Simulation summary

- Sr3Zn8Ga3 (P-1), neutral Zn vacancy (9-fold site), 28-atom cell, from the pure elements: r2SCAN meta-GGA (remark: doubtful: a label or description may not fit the structure that was computed) formation energy 0.54 eV